Simulation summary

Within AM05, tetragonal V4GaGe (No. 123) (+1% (001) biaxial strain) is found to have a density of states within about 0.2 eV of the Fermi level of 0.797 states/eV per atom, an energy relative to the unstrained cell of 2.755 meV/atom and a mean in-plane stress, positive in tension of 3.335 GPa.
L21 Ni2CuSb was studied in BEEF-vdW, where its density of states within about 0.2 eV of the Fermi level equals 0.540 states/eV per atom and its mean Fermi velocity equals 5.870 10⁵ m/s.
Hf2RhAg3 (P4mm) was studied in LDA, where its density of states within about 0.2 eV of the Fermi level equals 0.598 states/eV per atom.
Within vdW-DF2, monoclinic Ir3Al5 (No. 10) is found to have a density of states within about 0.2 eV of the Fermi level of 0.300 states/eV per atom.
tetragonal BiAlPAs (No. 115) was studied in LDA, where its density of states within about 0.2 eV of the Fermi level equals 0.218 states/eV per atom.
Within WC, A15 Nb3Pt is found to have a density of states within about 0.2 eV of the Fermi level of 1.304 states/eV per atom.
Within HSE06, cubic YPd2Sn (No. 225) is found to have a density of states within about 0.2 eV of the Fermi level of 0.398 states/eV per atom and a mean Fermi velocity of 6.505 10⁵ m/s.
Within r2SCAN, Sr2Mg2SiGe (P4mm) (-0.75% uniaxial strain along [110]) is found to have a density of states within about 0.2 eV of the Fermi level of 0.045 states/eV per atom, an energy relative to the unstrained cell of 0.384 meV/atom and a uniaxial stress, positive in tension of -0.635 GPa.
tetragonal Ti2Ag (No. 139) was studied in HSE12s, where its density of states within about 0.2 eV of the Fermi level equals 0.399 states/eV per atom and its mean Fermi velocity equals 5.014 10⁵ m/s.
orthorhombic TiPb (No. 63) was studied in HSE06, where its density of states within about 0.2 eV of the Fermi level equals 0.355 states/eV per atom and its mean Fermi velocity equals 3.262 10⁵ m/s.
Within OFR2, tetragonal WMoPt4 (No. 123) (uniaxial strain ∥ [001]: +0.8%) is found to have a density of states within about 0.2 eV of the Fermi level of 0.682 states/eV per atom, an energy relative to the unstrained cell of 0.871 meV/atom and a uniaxial stress, positive in tension of 2.376 GPa.
Within r2SCAN+SOC, orthorhombic ZrBiSe (No. 71) (lattice fixed to that of ZrSbSe) is found to have a density of states within about 0.2 eV of the Fermi level of 0.178 states/eV per atom.
IrPt3 (P4/mmm) was studied in LDA (remark: doubtful), where its density of states within about 0.2 eV of the Fermi level equals 1.506 states/eV per atom.
Rh2CuGe (Fm-3m) was studied in rev-vdW-DF2, where its density of states within about 0.2 eV of the Fermi level equals 0.427 states/eV per atom and its mean Fermi velocity equals 4.866 10⁵ m/s.
trigonal RuAl5 (No. 164) was studied in r2SCAN+SOC, where its density of states within about 0.2 eV of the Fermi level equals 0.425 states/eV per atom.
Within PBEsol, monoclinic Mg2AuInSe4 (No. 8) is found to have a density of states within about 0.2 eV of the Fermi level of 0.066 states/eV per atom.
Within optB88-vdW+U, HfGeN2O (I4mm) (on the lattice of HfZrN2O) is found to have a density of states within about 0.2 eV of the Fermi level of 0.078 states/eV per atom.
tetragonal Hf3ZrRh2 (No. 123) (lattice fixed to that of Hf3TaRh2) was studied in PBEsol, where its density of states within about 0.2 eV of the Fermi level equals 0.773 states/eV per atom, its Drude plasma energy (mean over directions) equals 4.404 eV, its Drude plasma energy (in the basal plane) equals 4.881 eV, its Drude plasma energy (along c) equals 3.245 eV, its resistivity times mean free path, ρλ (mean over directions) equals 11.39 10⁻¹⁶ Ω m² and its resistivity times mean free path, ρλ (in the basal plane) equals 9.302 10⁻¹⁶ Ω m².
TiRhAu (C2/c) (on the lattice of TiRhCu) was studied in SG4, where its density of states within about 0.2 eV of the Fermi level equals 0.481 states/eV per atom.
MAX-phase niobium germanium carbide (lattice fixed to that of Nb2AuC) was studied in PBEsol, where its density of states within about 0.2 eV of the Fermi level equals 0.495 states/eV per atom.
Within PBEsol, tetragonal AsTe (No. 139) is found to have a density of states within about 0.2 eV of the Fermi level of 0.360 states/eV per atom and a mean Fermi velocity of 12.04 10⁵ m/s.
rhombohedral SrTaN2 (No. 166) (lattice fixed to that of CaTaN2) was studied in WC, where its density of states within about 0.2 eV of the Fermi level equals 0.319 states/eV per atom and its mean Fermi velocity equals 6.075 10⁵ m/s.
Within PBEsol, cubic Y6Al2O (No. 225) (remark: doubtful: the average over energy may be far from the value at the Fermi level itself, and can even change the other way) is found to have a density of states within about 0.2 eV of the Fermi level of 0.768 states/eV per atom.
orthorhombic MoNi (No. 51) (+6.75% [001]/[100] shear strain) was studied in LDA, where its density of states within about 0.2 eV of the Fermi level equals 0.915 states/eV per atom and its mean Fermi velocity equals 3.190 10⁵ m/s.